- Ge(001)-(2×1)-Cl surface, reaction SiH2Cl2(g) + Cl* → H* + SiHCl3(g) (exchange with a surface group; the two bonds swap partners) at a surface Sn atom next to Ge, 2.56 nm² cell: rev-vdW-DF2//r2SCAN+rVV10 (remark: not checked against measurements) barrier height referenced to the adsorbed state 1.18 eV, relative energy of the transition state (zero = separated reactants) 0.95 eV, reverse barrier from the adsorbed products 1.35 eV, energetic span δE, max(Ej − Ei) with state j after state i, desorption included 1.18 eV
- adsorbate-free α-Al2O3(1-102), etch step *OH + *OH → *O + H2O(g) (H2O forming from OH and a neighbouring OH; once the site has reacted with 2 HCl), 1.22 nm² cell: rev-vdW-DF2//r2SCAN+rVV10 (remark: not checked against measurements; the initial surface may have a lower form) activation energy 1.43 eV, reverse barrier from the adsorbed products 0.05 eV
- H-terminated Ge(001)-(2×1) except at the reaction site, reaction SiHCl3(g) → SiHCl2* + Cl* (dissociative adsorption; SiHCl2 goes to the Ge atom and Cl to the B atom) at the two atoms of one dimer (bare Ge and bare B), 2.56 nm² cell: HSE06-D3(BJ)//r2SCAN+rVV10 with a ωB97M-V cluster correction (remark: r2SCAN+rVV10 missed its lab check on barriers) barrier height referenced to the adsorbed state 0.62 eV, relative energy of the transition state (zero = separated reactants) 0.10 eV, maximum uphill energy along the reaction pathway, from any state to any later one 0.62 eV
- clean (10-10)-oriented slab of wurtzite ZnO, ligand transfer O* + SiF4 → O-SiF3* + F*, which hands F to a top Zn atom (originally bonded to 3 O), 1.34 nm² cell: RPBE//r2SCAN+rVV10 (remark: not checked against measurements; a higher saddle may lie on the way; the saddle covers only a later part of the step) E(TS) − E(adsorbed state) 0.37 eV, apparent activation barrier relative to the separated reactants -0.36 eV
- Ge(111), with one H on each top Ge atom, etch step (*Ge)GeH3 → *GeH + GeH2(g) (GeH2 leaving; once the site has reacted with 2 H2), 1.25 nm² cell: HSE06-D3(BJ)//r2SCAN+rVV10 with a CCSD(T) cluster correction (remark: r2SCAN+rVV10 missed its lab check on barriers; a lower path may exist; the products lie above the transition state; the saddle covers only part of the step) activation energy 1.63 eV, maximum energy increase from any state to any later state along the reaction path, counting desorption 1.86 eV
- amorphous Si3N4 with 4.3 NH2 and 4.3 NH per nm², etch step (*N)Si(OH)3 + H2O(g) → *NH + Si(OH)4(g) (H2O breaking the last Si-N back bond; once the site has reacted with 2 H2O), at the Si that starts bonded to O at 1.63, O at 1.64, O at 1.64 and N at 1.71 Å, whose 1.71 Å bond breaks, 1.16 nm² cell: r2SCAN+rVV10 (remark: this method missed its lab check on barriers; its edge-sharing tetrahedra may be unusually reactive; one patch of a glass that a learned potential made; one site of one small amorphous model; the surface is metastable, as it has a lower form) E_act (adsorbed reactants → TS) 1.58 eV, transition state energy ETS referenced to the free reactants 0.90 eV, reverse barrier from the adsorbed products 1.08 eV
- α-cristobalite SiO2(101) with 4.9 single silanols per nm², reaction O-VO(OiPr)2* + H → O-VO(OiPr)* + iPrOH (ligand's removal by a hydrogen atom; following O-H* + VO(OiPr)3 → O-VO(OiPr)2* + iPrOH; the grafted V is bonded to one O of the surface), 1.63 nm² cell: RPBE//r2SCAN+rVV10 (remark: not checked against measurements) barrier height referenced to the adsorbed state 0.24 eV, relative energy of the transition state (zero = separated reactants) 0.30 eV, reverse barrier from the adsorbed products 1.77 eV, energetic span δE, max(Ej − Ei) with state j after state i, desorption included 0.37 eV
- bare ZnS(110) (zinc-blende phase), etch step *ZnF + HF(g) → *ZnF-F + H (on 1 S) (HF splitting its H-F bond; once the site has reacted with 1 HF), 1.22 nm² cell: HSE06-D3(BJ)//r2SCAN+rVV10 (remark: not checked against measurements; a barrierless path may exist; a higher saddle may lie on the way; the saddle covers only a later part of the step) E(TS) − E(adsorbed state) 1.18 eV, apparent activation barrier relative to the separated reactants 0.00 eV, effective activation energy Ea,eff (largest uphill climb from any state to a later one) 1.18 eV
- clean InP(110) surface, etch step HCl(g) → Cl (on 1 In) + H (on 1 P) (HCl splitting its H-Cl bond, starting over In and P), 1.47 nm² cell: r2SCAN+rVV10 (remark: not checked against measurements; no saddle was found; the barrier from the intact adsorbed state is unknown) ΔE‡ relative to the initial state of the path 0.00 eV
- otherwise clean (110)-oriented GaAs surface, reaction PHC(CH3)3* → PH* + H* + CH2C(CH3)2(g) (β-hydride elimination; the group's β H atom goes to a surface As atom that is three or more bonds from its site) at two bonded surface atoms (Ga-PHC(CH3)3 and As-H), 1.35 nm² cell: ωB97M-V//r2SCAN+rVV10 (remark: not checked against measurements; a higher saddle may lie on the way) activation energy 2.86 eV, reverse activation energy from an intermediate 1.55 eV
- TiN(111) where the next N layer is entirely NH, reaction N-H* + TiBr4 → N-TiBr3* + HBr (first ligand exchange), 0.93 nm² cell: r2SCAN+rVV10 (remark: this method missed its lab check on barriers; a higher saddle may lie on the way; a lower path may exist) barrier height referenced to the adsorbed state 0.85 eV, relative energy of the transition state (zero = separated reactants) -0.39 eV, reverse activation energy from an intermediate 0.76 eV
- (100) silicon with a 2×1 dimer reconstruction and every dimer atom singly H-terminated, etch step I2(g) → I (held as an anion, near the surface but with no covalent bond to it) + I (on a further Si), with the surface's Si-Si parted, and Si-H formed (the first reaction of I2 near the Si-Si back bond of (*Si)SiI3; once the site has reacted with 2 HI), 1.18 nm² cell: RPBE//r2SCAN+rVV10 (remark: r2SCAN+rVV10 missed its lab check on barriers; another bond may react more easily; the saddle covers only part of the step) E_act (adsorbed reactants → TS) 1.06 eV, transition state energy ETS referenced to the free reactants 1.12 eV, energy barrier for the reverse reaction -0.16 eV, largest energy rise from any state to a later one on the reaction profile (overall barrier) 1.29 eV
- non-crystalline TeO2, reaction Te-O + H2O → Te-OH + H-O of one molecule with one Te-O bond, at one 2.13 Å bond picked as typical, with the attacked Te bonded to 4 O, and the leaving O to 2 Te at an angle of 132° to the bond: r2SCAN+rVV10 (remark: barely checked against measurements; a learned potential made the glass; other bonds change too; probably about 0.2 eV too low, to judge by coupled cluster on molecules) reaction barrier measured from the molecule's most stable state beside the bond 1.26 eV
- clean AlN(10-10), reaction N2H4 → NHNH2* + H* (dissociative adsorption), 0.93 nm² cell: HSE06-D3(BJ)//r2SCAN+rVV10 (remark: r2SCAN+rVV10 missed its lab check on barriers) barrier height referenced to the adsorbed state 0.09 eV, relative energy of the transition state (zero = separated reactants) -2.56 eV, activation energy for the back reaction 0.74 eV
- hydroxylated rutile SnO2(110) at terminal and bridging OH coverages of 4.7 and 4.7 per nm², reaction O-H* + O-SnCl3* → (O)2SnCl2* + HCl (later ligand exchange; following O-H* + SnCl4 → O-SnCl3* + HCl; the grafted Sn is bonded to one O and one OH of the surface), 1.29 nm² cell: rev-vdW-DF2//r2SCAN+rVV10 (remark: r2SCAN+rVV10 missed its lab check on barriers; sensitive to the slab's thickness) activation energy 0.88 eV, reverse barrier from the adsorbed products 0.20 eV, energetic span δE, max(Ej − Ei) with state j after state i, desorption included 1.12 eV
- clean RuO2(110), etch step *OH + *OH → *O + H2O(g) (H2O forming from OH and a neighbouring OH; once the site has reacted with 2 HBr), 1.18 nm² cell: RPBE//r2SCAN+rVV10 (remark: not checked against measurements; its electronic state is in doubt; r2SCAN+rVV10's magnetism here may be an artefact; the initial surface may have a lower form) activation energy 1.88 eV, reverse barrier from the adsorbed products 1.06 eV